According to DFT (r2SCAN), the Pd4BiAs3 (010) surface (Imm2, No. 44) (6.0 Å thick) has a DOS near EF (about ±0.2 eV) of 0.613 states/eV per atom.